With PBEsol (partly with r2SCAN force constants) + T-matrix and Boltzmann transport, we obtain for S on C's site in 4H-SiC (P63mc) (4H polytype, hexagonal (h) C site, charge +2, no free-carrier scattering, 1e20 defects/cm³) (remark: the same calculation in r2SCAN missed its lab check on dopants that give free carriers) a mean inverse phonon lifetime at 2 THz from the defect mass difference alone of 0.043 ns⁻¹, a mean inverse phonon lifetime at 3 THz from the defect mass difference alone of 0.24 ns⁻¹, a mean inverse phonon lifetime at 4 THz from the defect mass difference alone of 0.85 ns⁻¹, a mean inverse phonon lifetime at 6 THz from the defect mass difference alone of 7.0 ns⁻¹, a mean inverse phonon lifetime at 8 THz from the defect mass difference alone of 35 ns⁻¹ and a mean inverse phonon lifetime at 12 THz from the defect mass difference alone of 17 ns⁻¹.